## Cl7 Cs2 Pb2 Rb1 (I4/mmm)
r²SCAN shifted to the HSE06 gap with spin–orbit coupling results
n(0): 1.87
ε$_{inf}$: 3.51
refractive index at 589 nm: 2.08
long-wavelength birefringence: 0.037
Δn(589 nm): 0.174
direct absorption edge (α = 1 μm⁻¹): 2.14 eV

## Cr3 Ga4 (C2/m)
r2SCAN results
product of resistivity and electron mean free path along the least favourable axis: 77.1 ×10⁻¹⁶ Ω m²

## SrSnO3 (Imma)
r2SCAN results
effective mass of electrons: 0.34 m₀

## Cd1 Li2 S4 U1 (P2/m)
r2SCAN results
shortest Li–S distance: 2.61 angstrom
shortest U–S distance: 2.67 angstrom
shortest Cd–S distance: 2.72 angstrom

## F7 Na3 Sc1 (Cm)
r2SCAN results
shortest Sc–F distance: 2.01 angstrom
shortest Na–F distance: 2.23 angstrom

## Cu1 Ni5 (P4/mmm)
r2SCAN results
ε$_2$ at 0.5 eV excluding the intraband (Drude) term: 67
ε$_2$ at 0.75 eV excluding the intraband (Drude) term: 39
ε$_2$ at 1 eV excluding the intraband (Drude) term: 31
ε$_2$ at 1.25 eV excluding the intraband (Drude) term: 31
ε$_2$ at 1.5 eV excluding the intraband (Drude) term: 27
ε$_2$ at 2 eV excluding the intraband (Drude) term: 19

## ordered PdSn$_{0.5}$Ge$_{0.5}$ (Pmc2$_1$)
r2SCAN results
Fermi-level DOS projected onto Pd 4d orbitals (per eV per Pd atom): 0.17
Fermi-level DOS projected onto Sn 5s orbitals (per eV per Sn atom): 0.064
Fermi-level DOS projected onto Sn 5p orbitals (per eV per Sn atom): 0.26
Fermi-level DOS projected onto Ge 4s orbitals (per eV per Ge atom): 0.093
Fermi-level DOS projected onto Ge 4p orbitals (per eV per Ge atom): 0.27

## C2 Ca1 Co1 Ru1 (I$\bar{4}$m2)
r2SCAN results
mean interband ε″ (800–2500 nm): 14